DFT results

r²SCAN predicts that ordered Cs2Te0.5Se0.5S2 [Cm] has a theoretical band gap of 1.47 eV.
MS-PBEl predicts that ordered In0.5Ga2.5BN4 [R3m] has a theoretical band gap of 1.05 eV.
AM05 gives ordered Sn0.5Ge0.25Si0.25O2 [C2/m] a theoretical band gap of 1.39 eV.
PBEsol+D3(BJ) gives GaAlInB2N5 [Cm] a theoretical band gap of 1.93 eV.